Task: estimate the HSE06 result for w-Al<sub>0.75</sub>Sc<sub>0.25</sub>N:(Si,C) with Si substituting 2.08% of cations and C substituting 2.08% of anions (stress-free, one quasi-random Al35Sc12SiCN47 cell, single domain) (remark: the same calculation in r2SCAN+rVV10 missed its lab check).
Answer: d33 15.7 pm/V, d31 -5.7 pm/V, d15 -2.3 pm/V and effective d33,f of a film clamped by its substrate, along c 9.61 pm/V

Task: estimate the PBEsol result for Al-doped ferroelectric HfO<sub>2</sub> (Pca21, 6.25% cation substitution, 1.56% of O sites vacant for charge compensation) with dopants filling adjacent (001) cation planes one after another (stress-free, Hf30Al2O63 cell, single domain, axis 1 the long one and 3 along the polarization as counted from fluorite) (remark: not checked against measurements).
Answer: d33 -1.8 pm/V, d31 -4.3 pm/V, d32 -1.4 pm/V, d15 -3.8 pm/V, d24 8.1 pm/V and effective d33,f of a film clamped by its substrate, along c -3.39 pm/V